{"formula": "CaMgTl2Br3Cl3", "sg": "P1", "xc": "HSE06", "remark": "doubtful: it includes the strain energy of another functional's geometry", "formation energy referenced to the R-3 phases of CaMgTl2Cl6 and CaMgTl2Br6 [meV per atom]": -2.455}